Computed values

Formula; Space group; Case; experiment; Method; Remark; Result
ZnCN2; I-42d; (310) surface, ending in Zn over N, half a plane of C2N4, C, Zn, N and Zn; -; r2SCAN meta-GGA; -; surface energy 0.61 J/m2
AcSF; P4/nmm; F vacancy; -; DD-RSH-CAM; -; "transition level above valence band (+1/0) 3.11 eV; transition level below conduction band (+1/0) 0.47 eV"
MoₓZr₁₋ₓS₂ (x = 0.75); R3m; configurationally random alloy; -; r²SCAN+rVV10; -; formation energy -1.07 eV/atom
Ag2MgGeTe4; I-42m; (001) surface, ending in half a plane of Ag over 2 Te, from the bulk band edges; -; r²SCAN+rVV10; -; ionization potential 4.87 eV
InAl11O17; P63/mmc; (10-10) surface, ending in In (out of InAl6O3) over half a plane of O, Al6O3 (out of InAl6O3) and 2 O, from the bulk band edges; -; r2SCAN meta-GGA; -; ionization potential 5.59 eV
Nb₁₃CuO₃₃; C2/m; point defect W_Nb, on the 4i (0.07, 0, 0.73) site; -; DD-RSH-CAM; By its imaginary polar vibration the perfect crystal would distort at 0 K, and these numbers are for the undistorted form; "transition level above valence band (+1/0) 3.02 eV; transition level below conduction band (+1/0) 0.00 eV"
TlBr₃; C2/m; -; -; r²SCAN+rVV10; -; "exfoliation energy 11.9 meV/Å²; exfoliation energy 61 meV/atom; layer ionisation energy 7.59 eV"
Na₂KP₃O₉; P-1; point defect Tb_Na, Wyckoff position 2i (0.23, 0.93, 0.83), at the chemical potential limit that most favours the defect; -; r²SCAN with HSE06 band edges; further charges may be stable; formation energy with Fermi level in mid gap 1.41 eV
Cd₇HgTe₈; F-43m; (110) surface plane, HgCd₃Te₄ termination above Cd₄Te₄, from the bulk band edges; -; r²SCAN+rVV10; -; electron affinity 4.62 eV
wurtzite ZnSe; P63mc; (10-10) surface, ending in ZnSe over ZnSe, from the bulk band edges; ZnSe (cubic, F-43m): electron affinity 4.09 eV; HSE06 hybrid DFT; -; electron affinity 3.83 eV
SnB2O3F2; P31m; interstitial H; -; r²SCAN+rVV10 with HSE06 band edges; further charges may be stable; "transition level above valence band (+1/-1) 3.32 eV; transition level below conduction band (+1/-1) 2.49 eV"
Sr₂Ge₃O₈; C2/m; point defect Vac_O, 8j site at (0.09, 0.22, 0.88); -; DD-RSH-CAM; further charges may be stable; "transition level above valence band (+2/0) 4.14 eV; transition level below conduction band (+2/0) 2.33 eV"
Mo₂SeS₃; P-6m2; neutral point defect Vac_Mo, 1b position, fractional coordinates (0, 0, 0.5), molybdenum-rich conditions; -; r²SCAN+rVV10; -; formation energy 5.97 eV
Ca3Ga2P4; C2/c; interstitial P; -; HSE06 hybrid DFT; further charges may be stable; "transition level above valence band (+1/-1) 0.51 eV; transition level below conduction band (+1/-1) 1.18 eV"
GaLa₂N₃; C2/c; point defect La_Ga; -; r²SCAN with HSE06 band edges; -; "transition level above valence band (+2/+1) 0.29 eV; transition level below conduction band (+2/+1) 2.34 eV; transition level above valence band (+1/0) 0.78 eV; transition level below conduction band (+1/0) 1.85 eV; transition level above valence band (0/-2) 2.56 eV; transition level below conduction band (0/-2) 0.07 eV"
WSn₂O₅; P2₁/c; neutral point defect Vac_O, 4e (0.31, 0.11, 0.65), O-rich environment; -; r²SCAN+rVV10; -; formation energy 4.74 eV
CaZn2Ge2; I4/mmm; (101) surface, ending in Ca over Zn and, on the other side, ending in Zn over Ge; -; r2SCAN meta-GGA; -; "mean surface energy 0.82 J/m²; mean tensile surface stress averaged over directions 1.3 N/m"
stannite SnCdAg₂Se₄; -; (102) surface plane, SnCdAg2Se4 termination above SnCdAg2Se4; -; r²SCAN+rVV10; -; "outer atoms move out from slab middle (Cd) -0.59 Å; outer atoms move out from slab middle (Sn) -0.78 Å"
L12 Co₃V; -; (110) surface plane, VCo termination above 2 Co; -; r2SCAN meta-GGA; -; work function 3.95 eV
C15 CaPd2; Fd-3m; (110) surface, ending in Pd over CaPd; -; r2SCAN meta-GGA; -; work function 4.05 eV
AlSr₃O₄F; I4/mcm; (100) surface plane, Sr termination above 2 O, from the bulk band edges; -; r2SCAN meta-GGA; "The ionisation energy lies outside the usual range, so it may be wrong; The electron affinity lies outside the usual range, so it may be wrong"; electron affinity -3.71 eV
As2SeS2; P21/c; As vacancy, site 4e at 0.29 0.67 0.98; -; r²SCAN+rVV10 with HSE06 band edges; -; "transition level above valence band (+1/-1) 0.91 eV; transition level below conduction band (+1/-1) 0.88 eV; transition level above valence band (-1/-3) 1.54 eV; transition level below conduction band (-1/-3) 0.25 eV"
ScSbSe₃; P2₁/m; point defect Se_Sb, optimal growth conditions for forming the defect; -; r²SCAN+rVV10 with HSE06 band edges; -; "formation energy with Fermi level at valence band top (charge +1) 1.08 eV; formation energy with Fermi level at valence band top (charge 0) 0.97 eV; formation energy with Fermi level at valence band top (charge -1) 1.00 eV; formation energy with Fermi level at valence band top (charge -2) 1.39 eV; formation energy with Fermi level at valence band top (charge -3) 1.39 eV"
Sn₂CuSr; Cmcm; (100) surface plane, Sn2CuSr termination above Sn2CuSr; -; r2SCAN meta-GGA; -; surface energy 0.73 J/m2
In₃Rh; P4₂/mnm; (111) surface plane, In termination above 2 In; -; r2SCAN meta-GGA; -; work function 4.25 eV
ZnCu₂GeTeS₃; Cm; (010) surface plane, S termination above Cu; -; r2SCAN meta-GGA; -; outer atoms move out from slab middle (S) 0.04 Å
NaMgH3; Pnma; neutral Mg vacancy, Mg-rich; -; r2SCAN meta-GGA; -; formation energy 2.84 eV
CuGaTeS; Cc; (010) surface, ending in Cu over TeS; -; r2SCAN meta-GGA; -; tensile surface stress averaged over directions 0.3 N/m
β-Mo₂HfO₈; -; point defect Hfᵢ, optimal growth conditions for forming the defect; -; r²SCAN with HSE06 band edges; -; formation energy with Fermi level in mid gap 0.25 eV
LiNbₓTa₁₋ₓO₃ (x = 0.875); R3c; configurationally random alloy; -; HSE06 hybrid DFT; -; theoretical band gap 5.04 eV
ZnCd₂Hg₂Se₅; I-4m2; point defect Vac_Cd, optimal growth conditions for forming the defect; -; r²SCAN+rVV10 with HSE06 band edges; further charges may be stable; formation energy with Fermi level in mid gap 1.51 eV
Zn₄SeS₃; P-43m; (100) surface plane, half a layer of Zn termination above 2 S, from the bulk band edges; -; r2SCAN meta-GGA; -; electron affinity 3.39 eV